First-principles data

MnFe3Ga (P21/m), (10-3) surface by DFT-r2SCAN → specific surface energy 1.90 J/m2
AgMgZnAlO4 (#7) by DFT-r2SCAN → calculated density 4.90 g/cm3, E_compound − E_competing phases 86 meV per atom, cohesive energy 4.78 eV atom⁻¹
Cr5O12 (Ia-3d) by r2SCAN+U → ΔE_f -1.79 eV atom⁻¹ [observed: Cr5O12 (Pbcn): formation enthalpy = -2888.9 kJ/mol (298 K)]
CuAu-I-type GaSb0.5As0.5 by r2SCAN+rVV10 → mean atomic volume 25.4 Å3/atom
NiPt4Ga2 (#72) by DFT-r2SCAN → ΔE_f -0.44 eV atom⁻¹
Lu4Hf3S12 (#12) by r2SCAN+D4 → bulk modulus K 35 GPa
SrCa3Ti4O12 (Pm) by DFT-r2SCAN → modulus of elasticity in shear 90 GPa, Young modulus 228 GPa
LaCo2Al9 (P6/mmm) by DFT-r2SCAN → ΔE_f -0.21 eV atom⁻¹
NaLi2Ni2O4 (#12), neutral missing oxygen atom (VO), O-rich conditions by r2SCAN+U → formation enthalpy 2.54 eV
Na4MgCl6 (#167) by DFT-r2SCAN → bulk modulus K 22 GPa
YThO3I (#129) by DFT-r2SCAN → net magnetic moment μ 0.00 μB per atom
CsPa2P3 (#164), (0001) surface by DFT-r2SCAN → specific surface energy 0.41 J/m2
Pt4Br7F9 (#6) by G₀W₀@r2SCAN → calculated G₀W₀ quasiparticle band gap 1.91 eV
Na8Mg9Al6SiP16 (Cm) by derived from HSE06, and from the study of doping limits (r2SCAN, against HSE06's band edges) → energy span from the hole-doping limit to the electron-doping limit 0.86 eV
Ga5O7(OH) (#186) by DFT-HSE06 → calculated smallest direct band-gap energy E_g,dir 4.36 eV, calculated fundamental gap including spin–orbit effects 4.36 eV
Rb3Bi2(PO4)3 (#15) by DFT-HSE06 → calculated smallest direct band-gap energy E_g,dir 5.25 eV, calculated fundamental gap including spin–orbit effects 4.41 eV